Simulation summary

crystal; space group; functional; remark; formation energy per atom [eV atom⁻¹]
SnAu3Ag; Cm; r²SCAN+rVV10; doubtful: it includes the strain energy of another functional's geometry; -0.05
Zn2Ca2AsS2Cl; Imm2; OFR2; doubtful: it includes the strain energy of another functional's geometry; -1.22